First-principles data

- gas-phase dissociative electron attachment e⁻ + GeH2(OMe) → GeH(OMe)⁻ + H: CCSD(T)//ωB97X-D3(BJ) (remark: not checked against measurements) thermodynamic energy threshold E_thr at 0 K 1.15 eV
- hydroxylated monoclinic HfO2(-111), with 2.3 terminal OH and 2.3 bridging OH per nm², Cl atom (bonded to Zr, and to 2 Hf of the surface) of intact adsorbed ZrCl4, coverage 0.76 per nm²: PBEsol ΔSCF on r2SCAN+rVV10 geometries (remark: not checked against measurements; at best metastable, as a reacted form is lower; a bond of the surface opens) Cl 2p3/2 XPS chemical shift referenced to the Cl atom bonded to Zr in the free ZrCl4 molecule -2.44 eV
- the reaction CHC* + O* → C2* + OH* on Rh(211): optB88-vdW//rev-vdW-DF2 (remark: the same calculation in rev-vdW-DF2 missed its lab check) E_TS − E_IS, with the reactants adsorbed separately as the initial state 2.09 eV
- free-standing (110) slab of polar orthorhombic (Pca21) Hf0.5Zr0.5O2 with 8 cation layers, P ∥ c, alt. Hf/Zr planes, O swapped for 2 F on both sides, 3× per side per 37 Å²: r2SCAN+rVV10 (remark: not checked against measurements; it may have no barrier to the lower form; only metastable) cation-plane spacing d(1–2), numbered from the outermost plane, mean of top and bottom 1.680 Å, cation-plane spacing d(2–3), numbered from the outermost plane, mean of top and bottom 2.116 Å, cation-plane spacing d(3–4), numbered from the outermost plane, mean of top and bottom 1.578 Å, cation-plane spacing d(4–5), numbered from the outermost plane, mean of top and bottom 2.052 Å
- F⁻-induced Si–H bond scission in the SiGe model cluster Si(GeH3)(SiH3)(OH)–H in water, 3 added explicit waters, c(etchant) = 1 mol/L, along the associative path: ωB97M-V/SMD//B3LYP-D4 (remark: this method missed its lab check) electronic energy of the pre-reaction complex with respect to the separated reactants -48.5 kJ/mol, electronic energy of TS1 (Si–F bond formation) relative to the isolated reactants -33.3 kJ/mol, electronic energy change from the separated reactants to the first intermediate (adduct) -46.2 kJ/mol, electronic energy change from the isolated reactants to the second intermediate (bond cleaved, center bearing a new group) 24.9 kJ/mol, electronic energy change from the separate reactants to transition state 3 (2 hydrogen transfers) 36.5 kJ/mol, ΔE_elec of the product complex vs. separated reactants -83.8 kJ/mol
- Br(ads) as an atomic adsorbate on Si-terminated Mo5Si3(110): optB88-vdW//rev-vdW-DF2 (remark: the same calculation in rev-vdW-DF2 missed its lab check on binding energies) adsorption Gibbs free energy ΔG_ads(T, p) at T = 200 °C and p = 10 Pa, harmonic approximation -2.46 eV, adsorption Gibbs free energy ΔG_ads(T, p) at T = 300 °C and p = 10 Pa, harmonic approximation -2.25 eV, adsorption Gibbs free energy ΔG_ads(T, p) at T = 400 °C and p = 10 Pa, harmonic approximation -2.05 eV
- wurtzite GaN with Sc on 25% of the cation sites, (0001) film at +2% biaxial strain, one quasi-random Ga36Sc12N48 cell, single domain: r2SCAN meta-GGA (remark: not checked against measurements) stress-form piezoelectric constant (e33) 1.99 C/m², stress-form piezoelectric constant (e31) -0.36 C/m², stress-form piezoelectric constant (e15) -0.14 C/m², clamped-film piezoelectric coefficient e31,f -1.30 C/m²
- dimerized Si(100) slab (2×1 reconstruction, one terminal H per dimer atom), band of the bend of SiH bonded to three Si (2 modes per cell) at the reacting site before the step Si-H* + HfCl4 → Si-HfCl3* + HCl, 1.2 nm² per periodic cell: DFT (PBEsol) intensity-weighted band centre (harmonic) 582 cm^-1